a 6-atom Co cluster on β-Si3N4(10-10) with 4.5 NH2 and 4.5 NH per nm², unreacted with the surface by rev-vdW-DF2 (remark: the same calculation in r2SCAN+rVV10 missed its lab check; may include a change of the surface itself; an atom lies within the surface; the flat form isn't level) => energy of the heaped or upright form relative to the flat-lying form -1.47 eV
2H-WS₂ in P6₃/mmc, #194, N_S-Ta_W, 2H polytype, at the measured lattice, charge -1, Cs symmetry by DFT-HSE06 => average distance between the defect N atom and 2 neighboring W atoms 2.001 Å
sinoite (Si₂N₂O), B_Si-C_N, charge 0 by DFT-r2SCAN (remark: such values missed their lab check) => O 1s EB(defective) − EB(pristine) in the initial-state picture for an atom 1.8 Å from the defect centre 0.01 eV, initial-state N 1s core-level binding-energy shift relative to the perfect crystal, averaged over 2 atoms 2.0 Å from the defect center -0.41 eV, nitrogen 1s initial-state core-level shift (CLS) in binding energy with respect to the pristine crystal, for the one atom with the lower value among 2 inequivalent types 3.0 Å from the center of the defect 0.16 eV, N 1s BE(defective) − BE(pristine), initial state only, single atom, higher-valued of 2 kinds of site at 3.0 Å from the defect centre 0.35 eV, oxygen 1s initial-state core-level shift (CLS) in binding energy with respect to the pristine crystal, for the one atom with the lower value among 2 inequivalent types 3.1 Å from the center of the defect 0.21 eV, O 1s BE(defective) − BE(pristine), initial state only, single atom, higher-valued of 2 kinds of site at 3.1 Å from the defect centre 0.40 eV
the reaction SiF4* → SiF3* + F* on Ir(100) by optB88-vdW//rev-vdW-DF2 (remark: the same calculation in rev-vdW-DF2 missed its lab check) => forward barrier Ea,fwd, referenced to the adsorbed reactant 0.86 eV, transition-state energy relative to the gas-phase reactant 0.57 eV
non-crystalline In–Ga–Zn oxide with [In]:[Ga]:[Zn] = 1:3:6, O atom (bonded to 2 In and 2 Zn; 3.18 Å from the defect) at interstitial H (charge +1; as a hydroxyl; nearest metals Zn at 2.4 Å, Zn at 2.4 Å, Zn at 2.5 Å, In at 2.8 Å and Ga at 2.8 Å) by DFT-r2SCAN (remark: such values missed their lab check; a learned potential made the glass; includes a lasting rearrangement of the glass) => C_Q(¹⁷O) -3.30 MHz, quadrupolar asymmetry parameter ηQ 0.31
hydroxylated α-Al2O3(0001), with 15.3 bridging OH per nm², reaction O-H* + TiCp(NMe2)3 → O-Ti(C5H5)(NMe2)2* + HNMe2 (first ligand exchange), 1.37 nm² cell by r2SCAN+rVV10 (remark: not checked against measurements; other bonds change too) => ΔE from infinitely separated reactants to infinitely separated products -0.17 eV
amorphous SiO₂ surface with an F coverage of 4.1 nm⁻², ligand transfer F* + GeCl4 → Cl* + GeFCl3, which hands Cl to a top Si atom (originally bonded to 3 O and 1 F), 1.45 nm² cell by RPBE//r2SCAN+rVV10 (remark: not checked against measurements; one patch of a glass that a learned potential made; the surface is metastable, as it has a lower form) => adsorption energy E_ads prior to reaction, with negative values for exothermic adsorption 0.41 eV, ΔEr from isolated reactants to desorbed products 0.61 eV, reaction energy with products still adsorbed, relative to the separated reactants 1.97 eV, desorption energy (E_des) of the gas-phase product -1.36 eV
HfZrO4 in Pc, N on O's site next to Ta on Hf's site, polar orthorhombic phase, Hf and Zr in alternate (001) planes, charge -1, spin 1/2, on the O site with 2 Hf and 2 Zr at a mean 2.19 Å, about C1 symmetry, nucleus: Zr with 7 O at 2.04 to 2.25 Å, 3.46 Å from the atom with the most spin by PBEsol on HSE06 geometries (remark: hardly checked against measurements for such a metal; the isotropic part lacks core polarization) => Zr-91 spin-dipolar hyperfine constant A_dip (A∥ = A_iso + 2A_dip) 1.10 MHz
4H-SiC, Al_Si-Be_Si, in its lowest form at each charge by DD-r2SCAN (remark: the spin is unsure; its two charges lie on unlike sites or axes; not checked against measurements) => acceptor ionization energy (-/0) 0.42 eV, linear pressure coefficient of ε(0/-1) − E_VBM 1 meV/GPa, ∂(E_CBM − ε(0/-1))/∂P 2 meV/GPa
reaction of Ni(CH₂CHCH₂)₂ with CH₃CH₂OH to form Ni(CH₂CHCH₂)(CH₃CH₂O) and CH₃CHCH₂ in the gas phase by transition-state theory with Eckart tunneling on ωB97M-V//ωB97X-D3(BJ) (remark: this method missed its lab check on rates) => base-10 logarithm of the limiting high-pressure rate constant k∞ in cm³ molecule⁻¹ s⁻¹ at 100 °C -21.7, base-10 logarithm of the limiting high-pressure rate constant k∞ in cm³ molecule⁻¹ s⁻¹ at 200 °C -20.2, base-10 logarithm of the limiting high-pressure rate constant k∞ in cm³ molecule⁻¹ s⁻¹ at 300 °C -19.3, base-10 logarithm of the limiting high-pressure rate constant k∞ in cm³ molecule⁻¹ s⁻¹ at 400 °C -18.6
non-crystalline In-Zn oxide of metal composition In:Zn = 1:2, O atom (bonded to 3 In; 3.34 Å from the defect) at an O vacancy holding two H (charge 0; as two H on metals; the missing O was bonded to 2 In and 2 Zn; nearest metals In at 2.1 Å, Zn at 2.2 Å, Zn at 2.4 Å, In at 2.8 Å and Zn at 3.0 Å) by DFT-r2SCAN (remark: not checked against measurements; a learned potential made the glass; includes a lasting rearrangement of the glass; with the core hole its sign may differ) => initial-state oxygen 1s core-electron binding energy minus its mean value in the film without defects -0.39 eV, O 1s BE shift (initial state only, same atom, defective minus pristine) 0.11 eV
reaction of Co(CH₂CHCH₂)(CO)₃(g) with 3 O₂(g) to give Co(s), 3 CO₂(g), 3 CO(g) and 5/2 H₂(g) by ωB97M-V with measured sublimation enthalpies (remark: this method missed its lab check) => ΔH(298 K) of reaction -12.49 eV
unsupported (0001) nanosheet of 2 cation layers taken from the wurtzite polymorph of AlN (P6_3mc), 2×2 cell, with 3 × (OH⁻ added on the positive face and H⁺ added on the negative face) per 33 Å² cell by LDA on r2SCAN+rVV10 geometries (remark: not checked against measurements; it may have no barrier to the lower form; rough, as the bare film leaves this phase; only metastable) => H₂O uptake energy of the bare film, normalised to the number of charge pairs placed on its faces (negative if favourable) -2.117 eV
gaseous Cr(acac)2, name: bis(acetylacetonato)chromium by binary-encounter-Bethe (BEB) theory on G0W0 levels//ωB97X-D3(BJ) (remark: not checked against measurements) => 50 eV total electron ionisation (EI) cross-section 33.6 Å², 70 eV total electron ionisation (EI) cross-section 36.2 Å², 100 eV total electron ionisation (EI) cross-section 35.9 Å², 200 eV total electron ionisation (EI) cross-section 29.4 Å², 500 eV total electron ionisation (EI) cross-section 17.8 Å², 1000 eV total electron ionisation (EI) cross-section 10.9 Å²
cubic BAs in F4̄3m, #216, C_As-Si_B, charge 0, atom: As with 3 B at 2.05 to 2.08 Å and 1 Si at 2.33 Å, 2.3 Å from the defect by PBEsol ΔSCF on r2SCAN geometries (remark: such values missed their lab check; one k-point can split like atoms by about 0.3 eV) => As 3d XPS chemical shift relative to the defect-free host 0.13 eV
C diffusion along the Σ7 (321)[-111] symmetric tilt grain boundary in bcc Mo by DFT-r2SCAN (remark: this method missed its lab check) => Q along [1̄11] (formation + migration) 0.55 eV, Q along [14̄5] (formation + migration) 2.73 eV, minimum activation energy over directions, referenced to bulk diffusion -0.77 eV, Qgb − Qv + E_seg (minimum over directions, E_seg < 0 for segregation) -2.61 eV
amorphous Ta2O5 with 4.7 OH per nm², reaction O-H* + O-Hf(NEtMe)3* → (O)2Hf(NEtMe)2* + HNEtMe (later ligand exchange; following O-H* + Hf(NEtMe)4 → O-Hf(NEtMe)3* + HNEtMe; the grafted Hf is bonded to one O and one OH of the surface), 1.27 nm² cell by HSE06-D3(BJ)//r2SCAN+rVV10 (remark: not checked against measurements; may be largely strain; one patch of a glass that a learned potential made) => reaction energy including product desorption -0.30 eV, energy change of reaction up to the adsorbed products -1.22 eV, E_des of the gaseous product 0.92 eV
interstitial W in amorphous Zr₂Al₂O₇, charge 0, mean over cells' lowest sites by HSE06 on r2SCAN geometries (remark: not checked against measurements; a learned potential made the glass; an electronic state is unsure) => solution energy relative to a free W atom -2.88 eV
clean rutile SnO₂(110), ordered monolayer of the sulfonic acid C4H10O3S (R-SO3H → RSO3* + H*, R = butyl, H* on a surface anion), 4.66 molecules per nm², 2 per cell by rev-vdW-DF2 (remark: this kind of calculation missed its lab check; sensitive to the slab's thickness; such changes were mostly too negative; not every molecule is bonded to the surface) => surface-dipole contribution to the work function change on coating (vacuum-level step, no band bending) -0.65 eV
Nb substituting for W next to P substituting for Se in free-standing single-layer 2H-WSe₂ by rev-vdW-DF2 (remark: depends on the cell's size; not checked against measurements) => formation energy when neutral (from bcc Nb, black P, bcc W and solid Se) 0.65 eV
baddeleyite (ZrO₂), Zrᵢ, net spin 1 μB at charge +3 and 0 μB at charge +2 by HISS (remark: such values missed their lab check) => emission bandwidth at 0 K for electron capture by a center of charge +3 0.44 eV
non-crystalline In-Zn oxide of metal composition In:Zn = 5:1, O atom (bonded to 3 In and 1 Zn; 3.55 Å from the defect) at an O vacancy (charge 0; the missing O was bonded to 3 In; nearest metals In at 1.6 Å, In at 1.7 Å, In at 2.0 Å and In at 3.8 Å) by HSE06 on r2SCAN geometries (remark: such values missed their lab check; a learned potential made the glass; the sign means little, as η is near 1) => C_Q(¹⁷O) -3.38 MHz
zircon-type ZrSiO₄, V_O-V_O, charge +1, spin 1/2, about C2v symmetry by r2SCAN on HSE06 geometries => summed spin population Σρ(O) 0.27 electrons, summed spin population Σρ(Si) 0.36 electrons, summed spin population Σρ(Zr) 0.37 electrons
SiH2CH3 adsorbed on Si-terminated C54-TiSi2(111) precovered with 17.6 Ti per nm², 1.36 nm² cell by rev-vdW-DF2 (remark: the program warned about an electronic state; an adsorbed state may be short-lived) => net Bader charge of the adsorbate -1.23 e, work-function difference between the surface with and without the adsorbate -0.06 eV, top harmonic vibrational frequency of the adsorbed species 3006 cm^-1
gaseous SrCl2, name: strontium dichloride by G0W0@ωB97X-D3(BJ)//ωB97X-D3(BJ) => binding energy of occupied level 1 counted down from the HOMO, degenerate levels counted once 10.7 eV
AlSb in F4̄3m, #216, Cu_Al by DD-RSH-CAM => shortest Cu–Sb bond length, q = -1 2.56 Å, Δr(Cu) from the lattice site, q = -1 0.01 Å, shortest Cu–Sb bond length, q = -2 2.55 Å, Δr(Cu) from the lattice site, q = -2 0.03 Å
gaseous TaMe, name: methyltantalum by binary-encounter-Bethe (BEB) theory on G0W0 levels//ωB97X-D3(BJ) (remark: not checked against measurements) => 8 eV total electron ionisation (EI) cross-section 0.708 Å², 10 eV total electron ionisation (EI) cross-section 2.10 Å², 12 eV total electron ionisation (EI) cross-section 3.41 Å², 15 eV total electron ionisation (EI) cross-section 5.14 Å², 20 eV total electron ionisation (EI) cross-section 7.49 Å², 30 eV total electron ionisation (EI) cross-section 9.94 Å²
the reaction H2O2* → 2 OH* on Rh(111) precovered with 1.9 (MeCp) per nm², 1.57 nm² cell by harmonic transition-state theory on r2SCAN+rVV10//rev-vdW-DF2 (remark: the same calculation in rev-vdW-DF2 missed its lab check on clean surfaces' barriers; any barrier to entering the layer is left out; the slab's lower magnetic state isn't used) => log10 of the reactive sticking coefficient at 300 °C, neglecting site blocking by the layer 0.0
the second transition state in the aqueous cleavage of the In-P bond of In(OH)2(H2O)-PH2 (a cluster model of InP) by acid hydrolysis with H3O⁺, 1 further explicit water, etchant at 1 mol/L, hydrolysis; at this point: In-P breaks by B3LYP-D4/C-PCM => length of the In–P bond to the leaving group 3.656 Å, imaginary frequency (absolute value) 78 cm^-1
non-crystalline In-Ga oxide of metal composition In:Ga = 1:1, O atom (bonded to 1 In and 2 Ga at 1.85 to 2.07 Å), defect-free, quenched sample 6 by DFT-r2SCAN (remark: such values missed their lab check; a learned potential made the glass) => C_Q(¹⁷O) 4.65 MHz, quadrupolar asymmetry parameter ηQ 0.28
six-coordinate site of α-AlF₃(011̄2), top Al atom (originally bonded to 6 F) carrying 1 H (the surface has 1 F fewer), 1.92 nm² cell by r2SCAN+rVV10 => Bader net atomic charge (NAC) of Al 2.58 e, Δz of the Al atom (positive outward) 0.07 Å, shortest Al–surface bond length 1.85 Å, number of unbroken bonds between the Al atom and the surface 5
amorphous In-Ga-Zn oxide (In:Ga:Zn = 5:1:6), O atom (bonded to 3 In; 2.85 Å from the defect) at an O vacancy holding one H (charge +1; as H on metal; the missing O was bonded to 3 In and 1 Ga; nearest metals Ga at 1.7 Å, In at 2.4 Å, In at 2.4 Å, In at 2.8 Å and Zn at 3.5 Å) by HSE06 on r2SCAN geometries (remark: such values missed their lab check; a learned potential made the glass) => C_Q(¹⁷O) 5.55 MHz